{"formula": "AlCu", "sg": "P4/mmm, tetragonal", "case": "biaxial ε_∥ = -1%, (110) plane", "expt.": "unstrained AlCu (body-centered orthorhombic): density = 5.13 g/cm³", "xc": "DFT-PBE", "unit-cell parameter a [angstrom]": 2.855, "c-axis length [angstrom]": 3.255, "volumetric mass density [g/cc]": 5.667, "nearest-neighbor distance averaged over all atoms [angstrom]": 2.581, "shortest Cu–neighbor distance in the first coordination shell [angstrom]": 2.581, "d_max from Cu to its first coordination shell [angstrom]": 2.855}